Simulation summary

With r2SCAN meta-GGA, we obtain for the thallium niobate(001) surface in P4mm, tetragonal (remark: may be polar) a surface formation energy of 0.9 J m⁻².

Calculations on the Ti4N5(130) surface in I4/m, tetragonal with r2SCAN meta-GGA yield a surface formation energy of 1.3 J m⁻².